Calculated properties

monoclinic IGZO (InGaZnO<sub>4</sub>) [#10], Ga-site Mn (MnGa), cation-ordered structure, total magnetic moment 4 μB for q = 0 and 5 μB for q = -1 | HSE06 + one-dimensional multiphonon theory (remark: from an extrapolated curve; other routes probably dominate; such values missed their lab check badly, and real capture can be far faster) | direct multiphonon capture cross-section at 300 K (hole capture at charge -1): 1.9e-20 cm² | direct multiphonon capture cross-section at 150 K (hole capture at charge -1): 2.3e-21 cm² | direct multiphonon capture cross-section at 450 K (hole capture at charge -1): 1.4e-19 cm² | direct multiphonon capture coefficient at 300 K (hole capture at charge -1): 1.6e-13 cm³/s | activation energy of the capture cross-section near 300 K (hole capture at charge -1): 0.12 eV
all-amorphous Al<sub>2</sub>O<sub>3</sub>-on-In<sub>3</sub>GaZn<sub>2</sub>O<sub>8</sub> stack, In atom (bonded to 5 O at 2.06 to 2.27 Å; 3.3 Å from the defect's centre; 6.6 Å into the amorphous In3GaZn2O8 from the interface) at an O vacancy with added 2 H (charge +2; 6.0 Å into the amorphous In3GaZn2O8 from the interface) in a stack | PBEsol ΔSCF on HSE06 geometries (remark: atoms' shifts narrowly missed their lab check; one small model of the interface; includes a wider rearrangement of the stack; the passivant doesn't stay bonded at the defect) | core-level In 3d binding-energy shift (relative to the mean line inside the amorphous In3GaZn2O8 without the defect): 0.79 eV | initial-state part of the In 3d shift (relative to the mean line inside the amorphous In3GaZn2O8 without the defect): 0.88 eV | final-state (screening) part of the In 3d shift (relative to the mean line inside the amorphous In3GaZn2O8 without the defect): -0.09 eV
clean W(110) surface, reaction Mo(CO)6 → Mo(CO)5* + CO* at a full inhibitor layer of bis(dimethylamino)dimethylsilane (bound by SiMe2(NMe2)2 → SiC4H12N* + C2H6N*; 1.3 per nm²), 1.48 nm² periodic slab, gas held at 10 Pa | transition-state theory on rev-vdW-DF2//r2SCAN+rVV10 (remark: not checked against measurements; from a constrained structure, not a true saddle; other bonds change too; the inhibitors move aside, over an unknown barrier; the rate leaves out the wait in a deeper state, so may be far too fast; the top may be a constrained point on the way into the layer; with estimated vibrations) | Arrhenius activation energy of the reaction from the adsorbed state (250 °C): 0.38 eV | log10 of the rate constant of the reaction from the adsorbed state in s⁻¹ (250 °C): 6.7 | log10 of the reverse rate constant in s⁻¹ (250 °C): -6.6 | log10 of the reaction probability per collision (250 °C): -7.4
w-AlN:Gd with Gd at 16.7% of cation sites, no applied stress, one quasirandom Al<sub>40</sub>Gd<sub>8</sub>N<sub>48</sub> supercell, lowest-energy route found for polarity inversion of 48 f.u., path unconstrained | HSE06 on r2SCAN+rVV10 geometries (remark: 4f levels left out) | calculated band gap (at the transition state): 4.03 eV
gas-phase dissociative ionization e⁻ + HNEt2 → CH3CH2NHCH2 + CH3⁺ + 2 e⁻, parent molecule: diethylamine | PBE0-D3(BJ)//ωB97X-D3(BJ) | thermochemical threshold energy at 0 K: 13.34 eV
Si-rich hydrogenated amorphous silicon nitride (a-SiN:H, 13 at.% H, Si<sub>52</sub>N<sub>56</sub>H<sub>16</sub> supercell), reaction Si-Si + H2O → Si-OH + H-Si of one molecule with one Si-Si bond, one scissile bond of 2.6 Å chosen for a low-energy transition state, 2 N and 2 Si around the attacked Si, 1 N and 3 Si around the leaving Si at 109°, 112° and 126° to the scissile bond | r2SCAN+rVV10 (remark: not checked against measurements; the glass is a bond-switching model) | energy of the molecule beside the bond before it reacts (relative to the free gas and the empty glass): -0.73 eV
w-GaN:Gd with Gd at 8.33% of cation sites, (0001) film, -2% biaxial strain, Ga<sub>44</sub>Gd<sub>4</sub>N<sub>48</sub> SQS cell, homogeneous polarization switching via the h-BN-like structure | r2SCAN (remark: the same calculation in r2SCAN+rVV10 missed its lab check; real films switch at far lower fields) | intrinsic coercive field from the path's steepest slope (forward): 50.8 MV/cm | intrinsic coercive field from the path's steepest slope (backward): 51.1 MV/cm
Sm-doped tetragonal (P42/nmc) ZrO<sub>2</sub> with Sm on 12.5% of cation sites and compensating vacancies on 3.12% of O sites, fully relaxed Zr<sub>28</sub>Sm<sub>4</sub>O<sub>62</sub> supercell, one special quasi-random structure | HSE06 on r2SCAN+rVV10 geometries (remark: the same calculation in r2SCAN+rVV10 missed its lab check; a more distorted form of the stress-free polar phase is lower) | energy relative to the polar Pca21 phase: -44.9 meV per formula unit